First-principles data

formula; space group; case; functional; remark; result
SnPbTe2; P4/mmm, no. 123; -; r2SCANh; -; "calculated least direct gap 0.49 eV; density 7.19 g/cm³"
Ir2Ru(010) surface; Immm, no. 71; -; r2SCAN meta-GGA; -; surface energy 3.2 J/m²
Sc2SiTe; R-3m, no. 166; -; r2SCAN meta-GGA; -; bulk modulus 72 GPa
Ni2GeO4(100) surface; Fd-3m, no. 227; -; r2SCAN+U; -; surface energy 1.7 J/m²
Mo3Bi10O24; C2, no. 5; substitutional niobium on the bismuth site (Nb(Bi)); the study of a defect in HSE06 (with r2SCAN's lattice and size correction); -; "defect's donor level by HSE06, below the conduction-band bottom 0.78 eV; defect's deepest level by HSE06, from the nearer band edge 1.20 eV"
RuSi15N32; R-3, no. 148; -; r2SCAN meta-GGA; -; formation energy -0.5 eV per atom
Pd2Y3(0001) surface; R-3, no. 148; -; r2SCAN+rVV10; -; work function 3.2 eV
TlTi2C; P63/mmc, no. 194; -; GGA-PBEsol; -; volume 15 Å³ per atom
Sr12Lu23BiO48; Cm; -; r2SCAN meta-GGA; -; formation energy -3.5 eV per atom
La2Sr2O5(001) surface; Cmce, no. 64; -; r2SCAN+rVV10; -; surface energy 1.2 J/m²
Co3Ti7; P63mc, no. 186; -; r2SCAN meta-GGA; -; volume 15 Å³ per atom
Ni31FeMo16; Fmm2, no. 42; -; GGA-PBEsol; -; bulk modulus 261 GPa
orthorhombic SnZnN2; Pna21, no. 33; neutral nitrogen vacancy (V(N)); r2SCAN with the RPA's correction; -; energy of a vacancy of N with the RPA's correction 1.01 eV
NbInBa2O6; Fm-3m, no. 225; neutral oxygen vacancy (V(O)); r2SCAN meta-GGA; -; change of the net moment by a vacancy 0.00 μB
CdLiBO3(001) surface; P-1, no. 2; -; r2SCAN+rVV10; about 0.3 eV less on a face of like energy; "semilocal electron affinity 3.11 eV; semilocal ionisation energy 6.26 eV"
Bi6Sr4O19; I23, no. 197; -; HSE06 hybrid DFT; -; calculated least direct gap 1.53 eV
sulvanite-type TaCu3Se4; -; neutral tantalum vacancy (V(Ta)), Ta-rich; r2SCAN meta-GGA; -; formation energy 5.4 eV
RhSbAs; P21/c, no. 14; -; a search for surface states (r2SCAN); "may differ on a face or cut of like energy; a narrow gap among heavy atoms, without spin-orbit coupling"; calculated semilocal surface band gap 0.00 eV
Zr2GeN; P63/mmc, no. 194; -; r2SCAN meta-GGA; -; formation energy -1.3 eV per atom
Pd5Ti3; P4/mmm, no. 123; -; GGA-PBEsol; -; "shear modulus 44 GPa; Young's modulus 123 GPa"
InBi3S6; P21/m, no. 11; -; HSE06 hybrid DFT; -; calculated band gap 1.8 eV
HgPb11Cs12Br24Cl12; C2/m, no. 12; -; HSEsol; -; volume 36 Å³ per atom
Na2Te4O9; P-1; -; r2SCAN meta-GGA; -; bulk modulus 31 GPa
TaRuPd2; I4/mmm; (112) surface; r2SCAN meta-GGA; -; work function 4.9 eV